First-principles data

## LaNa2BiS4 (lanthanum sodium bismuth sulfide) (P2/m, No. 10)
DFT (PBEsol) results
formation energy from the elements: -1.32 eV/atom

## C2H8N6NiS2 (P21/c), at 4 GPa
r2SCAN+rVV10 results
maximum first-shell S–neighbour separation r_max: 1.757 Å
volumetric change: -11.98 %

## intermetallic CoNi2Ag3Sn6 (Pm, No. 6), with the lattice vectors of CoNi2Ag3Al6
DFT (PBEsol) results
DOS within ~0.4 eV of E_F: 0.420 states/eV per atom

## intermetallic Ti5Ru6Al (Immm, No. 71)
HSE12 results
calculated bandgap energy: 0.00 eV

## LiCd2GaS4 (lithium cadmium gallium sulfide) (I-4, No. 82)
MACE-MPA-0 (machine-learned potential) results
volume: 23.1 Å3/atom

## Hg5ZnSTe5 (P3m1, No. 156)
PET-OMat-S+D3(BJ) (machine-learned potential) results
volume: 32.4 Å3/atom

## BaVS3 (barium vanadium sulfide) (Pm-3m, No. 221)
DFT (PBEsol) results
DOS within ~0.2 eV of E_F: 0.549 states/eV per atom
spin polarization ratio near the Fermi energy: 19.47 %

## MgB4 (magnesium boride) (Pnma, No. 62)
PBEsol+D3(BJ) results
calculated bandgap energy: 0.33 eV

## Heusler MnPd2Sb (Fm-3m)
DFT-LDA results
remark: doubtful: it includes the strain energy of another functional's geometry
formation energy from the elements: -0.16 eV/atom

## BeZn3Se4 (beryllium zinc selenide) (P-43m, No. 215), [001] axis strained uniaxially by +1.5%
DFT (r2SCAN) results
hole conductivity effective mass (directional harmonic mean): 0.372 m0
energy relative to the unstrained structure: 0.930 meV/atom
longitudinal stress in uniaxial tension (+) or compression (−): 0.950 GPa

## BaSr2AlO4F (I4/mcm), -2.4% biaxial strain in the (110) plane, other dimensions held
hybrid DFT (HSE06) results
calculated minimum direct energy gap: 6.291 eV
hole conductivity effective mass (directional harmonic mean): 1.691 m0
energy relative to the unstrained structure: 13.75 meV/atom
average in-plane stress (σ_xx + σ_yy)/2 (tensile > 0): -6.563 GPa

## Ti2GeN (P63/mmc), +4.5% shear strain between [0001] and [1-100]
OFR2 results
calculated bandgap energy: 0.00 eV